DFT results

Task: estimate the r²SCAN ΔSCF on r²SCAN+rVV10 geometries result for a C atom (bonded to H and 2 C, and to 2 Ru of the surface; one of 2 alike) of intact adsorbed Pt(MeCp)Me3 on bare Ru(0001) surface (θ = 0.99 nm⁻²) (remark: not checked against measurements; partly dissociated, with a bond stretched by over 18%; at best metastable, as a reacted form is lower).
Answer: core-level C 1s binding-energy shift (relative to C bonded to H, 2 C and Pt in gaseous Pt(MeCp)Me3, a mean over 2 such atoms, after adding the adsorbate-free surface's work function) -0.75 eV, initial-state part of the C 1s shift (relative to C bonded to H, 2 C and Pt in gaseous Pt(MeCp)Me3, a mean over 2 such atoms, after adding the adsorbate-free surface's work function) 1.72 eV and final-state (screening) part of the C 1s shift (relative to C bonded to H, 2 C and Pt in gaseous Pt(MeCp)Me3, a mean over 2 such atoms, after adding the adsorbate-free surface's work function) -2.47 eV

Task: estimate the DD-RSH-CAM result for tungsten at an interstitial site in rutile MgF2 [P4_2/mnm] (remark: a lower state may be missing; a further charge may be stable; the carriers may be the host's own; a charge may not be stable; this method missed its lab check).
Answer: most positive stable charge state 6 e

Q: What does DFT (PBEsol) give for Nb randomly substituted for Ta in Ta [Im-3m] (6.0 for every 100 atomic sites of the perfect crystal)?
A: The RMS atomic displacement from lattice sites is 0.01 angstrom and the maximum principal strain relative to the perfect crystal at equal volume, in any cell, ±2 percentage points is 0.1 %.

Task: estimate the HSE06 on r²SCAN geometries result for a Zn atom (bonded to 4 O; 2.29 Å from the defect) at an O vacancy with one H 4.2 Å away (charge -1; as H on metal; the missing O was bonded to 1 Ga and 3 Zn; the metals nearest to the vacant site are Zn at 1.4 Å, Zn at 1.4 Å, Zn at 1.6 Å, Zn at 3.4 Å and Zn at 3.4 Å) in amorphous indium gallium zinc oxide with an atomic ratio of In:Ga:Zn = 1:3:6 (remark: such values missed their lab check; a learned potential made the glass; metals trap two of the electrons, and in HSE06 such forms are almost never as stable as charge +1).
Answer: QCC C_Q for Zn-67 19.0 MHz

Task: estimate the r²SCAN on HSE06 geometries result for the hydrogen-zirconium pair (H_i–Zr_Al) in wurtzite AlN (charge -1, spin 1/2, about Cs symmetry, nucleus: Al with 4 N at 1.81 to 1.90 Å, 3.23 Å from the atom with the most spin, mean of 2 alike).
Answer: Voronoi atomic spin population ρ 0.013 electrons

Q: What does r2SCAN meta-GGA give for scandium diffusing by the vacancy mechanism in Al3Ni2 [P-3m1] (initial configuration Sc on Ni site plus V(Ni), ground-state pair has Sc shifted to the Al site) (remark: this method missed its lab check; may not be converged with the cell's size; an upper bound)?
A: The extrinsic diffusion activation energy (fixed vacancy concentration) is 0.87 eV.

Task: estimate the r²SCAN molecular dynamics result for the O primary knock-on atom (PKA) in Si2N2O (sinoite, lattice axes ordered c < b < a, site with 2 bonds to Si, 200-atom cell, 0 K, primary knock-on directed roughly 3° off [001], 79° from the nearest bond direction, line passing 0.2 Å from the O atom 4.8 Å ahead) (remark: this method missed its lab check in oxides; may be off, as a trajectory didn't conserve energy well).
Answer: minimum recoil energy to leave any persistent lattice defect 16.4 eV and displacement threshold energy E_d for creating a Frenkel pair of any atom 16.4 eV

Q: What does optB88-vdW//rev-vdW-DF2 give for the dissociation of adsorbed HCOOH to adsorbed CHOH and O on Rh(111) with 1.9 preadsorbed acetylacetonate ligands per nm² (1.57 nm² cell, acac: acetylacetonate) (remark: not checked against measurements)?
A: The reaction energy for separately adsorbed reactants and products is 0.26 eV.

Task: estimate the r2SCAN meta-GGA result for a scandium vacancy in cubic Sc2O3 (Sc site type: 6 × O at mean 2.12 Å, spin polarization 0 μB at q = -1 and 1 μB at q = -2, metastable minimum used for q = -2) (remark: one charge is never the lowest (negative U)).
Answer: ΔQ (-1/-2) 5.02 amu^½ Å and maximum displacement of any atom between the q = -1 and q = -2 geometries 0.78 angstrom

Q: What does r²SCAN+rVV10 give for one S atom on unsupported pristine single-layer graphene (where it comes down on the surface)?
A: The perpendicular distance to the sheet mid-plane is 1.98 angstrom, the q_Bader(S) is -0.11 e, the magnetic moment in the PAW sphere of S is 0.00 Bohr magnetons, the shortest distance between the guest S and the C atoms of the sheet is 1.90 angstrom, the largest atomic shift in the 2D host lattice is 0.49 angstrom and the M_tot (spin) is 0.00 Bohr magnetons.

Task: estimate the HSE06 hybrid DFT result for the tungsten-silicon pair (W_Hf–Si_Hf) in monoclinic HfO2 [P2_1/c] (charge 0, spin 1, about C1 symmetry, nucleus: O with 1 W at 2.05 Å and 2 Hf at 2.07 to 2.13 Å, 2.05 Å from the atom with the most spin).
Answer: ¹⁷O hyperfine coupling (A_xx + A_yy + A_zz)/3 2.40 MHz, electron–nuclear dipolar coupling constant T for ¹⁷O (A∥ = A_iso + 2T) 2.20 MHz, nuclear quadrupole coupling constant of ¹⁷O -2.89 MHz, nuclear quadrupole coupling asymmetry η 0.49, Voronoi atomic spin population ρ 0.058 electrons and spin-up minus spin-down s occupation in the atom's PAW sphere -0.001 electrons

Task: estimate the RPBE result for a 3-atom Ti cluster on clean beta-phase Mo2N(001) (best structure from the search, no reaction with the substrate) (remark: the same calculation in r2SCAN+rVV10 missed its lab check).
Answer: binding energy per atom relative to isolated adatoms (positive = bound) 0.42 eV

Q: What does ωB97M-V//ωB97X-D3(BJ) give for GeCl3CH3 + Al(CH3)3 → GeCl2(CH3)2 + Al(CH3)2Cl (gas-phase ligand exchange) (remark: not checked against measurements)?
A: The enthalpy of the singlet transition state relative to the separated reactants at 298 K is 50.9 kJ mol⁻¹.

Task: estimate the rev-vdW-DF2//r²SCAN+rVV10 result for the removal of one surface atom as SiF3(g) on silicon (100)-(2×1) with a single hydrogen on each dimer atom, after adsorbing 2.5 HF per square nanometre (1.18 nm² surface cell) (remark: not checked against measurements; a rebuilt layer, which a real surface needn't reach; an upper bound).
Answer: lowest removal energy found among the sites, with any ligands supplied by the surface 3.23 eV

Task: estimate the r²SCAN on HSE06 geometries result for the zinc-arsenic pair (Zn_Ga–As_N) in wurtzite GaN (charge 0, spin 1/2, about Cs symmetry, nucleus: Ga with 4 N at 1.93 to 1.95 Å, 5.0 Å from the atom with the most spin, mean of 2 alike) (remark: the isotropic part lacks core polarization; in a test radical the isotropic part was over 25% off the all-electron value).
Answer: Fermi contact term for ⁶⁹Ga 11.1 MHz and Ga-69 dipolar hyperfine constant A_dip (A∥ = A_iso + 2A_dip) 2.23 MHz

Task: estimate the r2SCAN meta-GGA result for Al3Ta [I4/mmm] (TiAl3-type (D022) structure, pulled in tension along [001] under a constant hydrostatic tension of 2 GPa, other stresses allowed to relax, stress and strain zeroed at the hydrostatic state).
Answer: volume change at 1% tensile strain 0.7 %, volume change at 2.5% tensile strain 1.8 %, volume change at 5% tensile strain 3.7 %, volume change at 7.5% tensile strain 5.7 %, volume change at 10% tensile strain 7.8 % and volume change at 12.5% tensile strain 10.0 %